Calculated properties

trigonal HfV$_2$C$_2$Si (P3m1, trigonal), -1.2% biaxial strain in the (0001) plane
functional: PET-OMat-S (machine-learned potential)
strain energy per atom: 3.206 meV atom⁻¹
mean in-plane stress σ$_∥$ (positive = tensile): -3.498 GPa